Simulation summary

At the transition-state theory on rev-vdW-DF2//r2SCAN+rVV10 level, bis(cyclopentadienyl)dihydridomolybdenum adsorbed on a full inhibitor layer of bis(dimethylamino)dimethylsilane (bound by SiMe2(NMe2)2 + H* → SiC4H12N* + C2H7N; 1.8 per nm²) on a-Al2O3 with a surface OH coverage of 7.2 per nm² (cell footprint 1.11 nm²) (remark: not checked against measurements; one patch of a glass that a learned potential made; the slab has a lower form; with estimated vibrations) shows an activation energy for molecular desorption from the Arrhenius equation at 250 °C of 0.43 eV, a base-10 logarithm of the rate constant for desorption of the intact molecule in s⁻¹ at 150 °C of 11.9 and a base-10 logarithm of the rate constant for desorption of the intact molecule in s⁻¹ at 250 °C of 12.9. According to transition-state theory on rev-vdW-DF2//r2SCAN+rVV10, MoCl5 adsorbed on a full inhibitor layer of diethyl disulfide (bound by Et2S2 → 2 C2H5S*; 2.6 per nm²), less one molecule per cell, on bare Mo(110) (1.54 nm² cell) (remark: not checked against measurements; the inhibitors move aside, over an unknown barrier; with estimated vibrations) has an activation energy for molecular desorption from the Arrhenius equation at 400 °C of 6.00 eV, a base-10 logarithm of the rate constant for desorption of the intact molecule in s⁻¹ at 250 °C of -39.8, a base-10 logarithm of the rate constant for desorption of the intact molecule in s⁻¹ at 400 °C of -26.9 and a base-10 logarithm of the rate constant for desorption of the intact molecule in s⁻¹ at 550 °C of -18.7. According to transition-state theory on optB88-vdW//r2SCAN+rVV10, bis(ethylcyclopentadienyl)ruthenium adsorbed on a full inhibitor layer of aniline (bound by aniline → C6H6N* + ½ H2; 1.9 per nm²) on bare (0001) face of ruthenium (cell footprint 1.57 nm²) (remark: not checked against measurements; with estimated vibrations) has an activation energy for molecular desorption from the Arrhenius equation at 250 °C of 1.04 eV, a base-10 logarithm of the rate constant for desorption of the intact molecule in s⁻¹ at 150 °C of 5.8, a base-10 logarithm of the rate constant for desorption of the intact molecule in s⁻¹ at 250 °C of 8.2 and a base-10 logarithm of the rate constant for desorption of the intact molecule in s⁻¹ at 350 °C of 9.8. According to transition-state theory on ωB97M-V//r2SCAN+rVV10, bis(ethylcyclopentadienyl)ruthenium adsorbed on a full inhibitor layer of (tert-butyl)(dimethylamino)dimethylsilane (bound by SiMe2(tBu)(NMe2) + H* → SiC6H15* + C2H7N; 0.7 per nm²) on amorphous SiO2 with a methylated surface, used as a model of SiOCH, having 2.8 Si-CH3 and 1.4 OH per square nanometer (cell footprint 1.45 nm²) (remark: not checked against measurements; one patch of a glass that a learned potential made; the slab may have a lower form; with estimated vibrations) has an activation energy for molecular desorption from the Arrhenius equation at 250 °C of 0.81 eV, a base-10 logarithm of the rate constant for desorption of the intact molecule in s⁻¹ at 150 °C of 8.5, a base-10 logarithm of the rate constant for desorption of the intact molecule in s⁻¹ at 250 °C of 10.4 and a base-10 logarithm of the rate constant for desorption of the intact molecule in s⁻¹ at 350 °C of 11.6. According to transition-state theory on optB88-vdW//r2SCAN+rVV10, H2 adsorbed on a full inhibitor layer of benzotriazole (bound by benzotriazole + NH2* → C6H4N3* + NH3; 3.4 per nm²) on amorphous Si3N4 surface with 4.3 NH2 nm⁻² and 4.3 NH nm⁻² (cell footprint 1.16 nm²) (remark: r2SCAN+rVV10 missed its lab check on layers' densities and losses; one patch of a glass that a learned potential made; the slab has a lower form) has an activation energy for molecular desorption from the Arrhenius equation at 250 °C of 0.10 eV, a base-10 logarithm of the rate constant for desorption of the intact molecule in s⁻¹ at 150 °C of 11.7, a base-10 logarithm of the rate constant for desorption of the intact molecule in s⁻¹ at 250 °C of 12.0, a base-10 logarithm of the rate constant for desorption of the intact molecule in s⁻¹ at 350 °C of 12.1 and a base-10 logarithm of the rate constant for desorption of the intact molecule in s⁻¹ at 450 °C of 12.2. At the transition-state theory on optB88-vdW//r2SCAN+rVV10 level, (diisopropylamino)silane adsorbed on a full inhibitor layer of (dimethylamino)trimethylsilane (bound by SiMe3(NMe2) → SiC5H14N* + ½ H2; 2.0 per nm²) on bare (110) face of tungsten (cell footprint 1.48 nm²) (remark: not checked against measurements; the inhibitors move aside, over an unknown barrier; with estimated vibrations) shows an activation energy for molecular desorption from the Arrhenius equation at 250 °C of 0.99 eV, a base-10 logarithm of the rate constant for desorption of the intact molecule in s⁻¹ at 150 °C of 6.9, a base-10 logarithm of the rate constant for desorption of the intact molecule in s⁻¹ at 250 °C of 9.2 and a base-10 logarithm of the rate constant for desorption of the intact molecule in s⁻¹ at 350 °C of 10.7. At the transition-state theory on ωB97M-V//r2SCAN+rVV10 level, HfCl4 adsorbed on a full inhibitor layer of (dimethylamino)trimethylsilane (bound by SiMe3(NMe2) + H* → SiC3H9* + C2H7N; 2.7 per nm²), less one molecule per cell, on model native oxide of Mo: a-MoO3, 4.1 OH nm⁻² (cell footprint 1.46 nm²) (remark: not checked against measurements; one patch of a glass that a learned potential made; with estimated vibrations) shows an activation energy for molecular desorption from the Arrhenius equation at 250 °C of 1.18 eV, a base-10 logarithm of the rate constant for desorption of the intact molecule in s⁻¹ at 150 °C of 2.9, a base-10 logarithm of the rate constant for desorption of the intact molecule in s⁻¹ at 250 °C of 5.6 and a base-10 logarithm of the rate constant for desorption of the intact molecule in s⁻¹ at 350 °C of 7.4. At the transition-state theory on optB88-vdW//r2SCAN+rVV10 level, tetrakis(ethylmethylamido)hafnium adsorbed on a full inhibitor layer of aniline (bound by aniline + OH* → C6H6N* + H2O; 4.2 per nm²), less one molecule per cell, on a-HfO2 with a surface OH coverage of 6.7 per nm² (cell footprint 1.19 nm²) (remark: not checked against measurements; crowded by its periodic images; one patch of a glass that a learned potential made; with estimated vibrations) shows an activation energy for molecular desorption from the Arrhenius equation at 250 °C of 1.17 eV, a base-10 logarithm of the rate constant for desorption of the intact molecule in s⁻¹ at 150 °C of 6.4, a base-10 logarithm of the rate constant for desorption of the intact molecule in s⁻¹ at 250 °C of 9.1 and a base-10 logarithm of the rate constant for desorption of the intact molecule in s⁻¹ at 350 °C of 10.9.